Computed values

Within DFT (PBE), Bi4Nb3Ta [Pmm2, No. 25] (+2% uniaxial strain along [001], other dimensions held) (remark: doubtful) is found to have an electronic density of states near the Fermi level (within about 0.2 eV) of 0.325 states/eV per atom.
Within DFT (PBEsol), In7N2P3As2 [Cm, No. 8] (-1% biaxial strain in the (010) plane) is found to have a V/N of 22 Å³/atom.
Within PBE+U, KMnGaF6 [Imma] is found to have a ΔEf of -3.0 eV per atom.
In experiments on unstrained HfO2 (phase not stated), the electronic permittivity is 4 (from refractive index squared) and the refractive index is 1.95 (infrared). Within r2SCAN meta-GGA, t-hafnium oxide (-1.6% uniaxial strain along [100]) is found to have a frequency of the lowest Γ-point optical mode (negative values denote imaginary frequencies) of -51.53 1/cm, a mean electronic dielectric constant ε∞ of 4.726 and a zero-frequency electronic refractive index (directional average) of 2.174.
Within DFT (PBE), L12 SnPt3 (at 5 GPa) is found to have a frequency of the lowest Γ-point optical mode (negative values denote imaginary frequencies) of 91.02 1/cm.
A 2D sheet of ZrSSe was studied in HSE06 hybrid DFT (remark: doubtful), where its electron affinity equals 4.9 eV.
Within DFT (PBEsol), VCaBaO4 [I4mm, No. 107] (+1.5% biaxial strain in the (100) plane) is found to have a V/N of 13 Å³/atom.
Sn4SeSTe2 [P4/mmm, No. 123] was studied in PET-OMat-S (machine-learned potential), where its c44 equals 10.38 GPa, its Poisson's ratio from the Hill-averaged bulk and shear moduli equals 0.313, its longitudinal wave speed cL in a polycrystal equals 3.670 km/s, its shear sound speed (polycrystalline) equals 1.916 km/s and its θD^el equals 205.7 K.
YIn3N4 [R-3m] was studied in DFT (PBEsol), where its frequency of the lowest Γ-point optical mode (negative values denote imaginary frequencies) equals 83.72 1/cm.
Within DFT (PBE), MnWO4 [Cmmm, No. 65] is found to have a magnetization M of 0.7 μ_B/atom.
InAgOSe [P3m1, No. 156] was studied in PBE+D3(BJ), where its electronic density of states near the Fermi level (within about 0.2 eV) equals 0.464 states/eV per atom.
A 2D sheet of InSbS3 (on the lattice of InSbSe3) was studied in DFT (PBEsol) (remark: doubtful), where its ionisation energy equals 5.8 eV.
Within DFT (PBE), Ge2Si3C3Sn2 [R3m, No. 160] is found to have an a of 3.627 Å, a unit-cell parameter c of 45.20 Å, a calculated density of 4.865 g cm⁻³, a ⟨dNN⟩ of 2.107 Å, a shortest Ge nearest-neighbour distance of 2.318 Å and a distance from germanium to the furthest atom in its first coordination sphere of 2.396 Å.
Nb2Zr2HfN5 [Immm, No. 71] was studied in DFT (PBEsol), where its ΔEf equals -1.7 eV per atom.
NbTi3N4 [P4/mmm, No. 123] (+1.2% uniaxial strain along [110]) was studied in DFT (PBE), where its V/N equals 10 Å³/atom.
MnW3 [R-3m, No. 166] was studied in DFT-LDA, where its a equals 8.616 Å, its unit-cell parameter c equals 2.664 Å, its calculated density equals 17.64 g cm⁻³ and its ⟨dNN⟩ equals 2.641 Å.